orthorhombic ordered Mg₀.₅Zn₀.₅Se (space group No. 65), SL with (m, n) = (1, 1); HSE06; mean interatomic distance between zinc and its 4 nearest neighbouring atoms: 2.482 angstrom
monoclinic MgZnPN₃ (space group No. 8), SL with (m, n) = (1, 1); HSE06; mean interatomic distance between zinc and its 4 nearest neighbouring atoms: 2.063 angstrom; mean interatomic distance between magnesium and its 4 nearest neighbouring atoms: 2.070 angstrom
monoclinic MgCdZnHgSe₄ (space group No. 6), SL with (m, n) = (2, 2); HSE06; mean interatomic distance between zinc and its 4 nearest neighbouring atoms: 2.504 angstrom; mean interatomic distance between mercury and its 4 nearest neighbouring atoms: 2.657 angstrom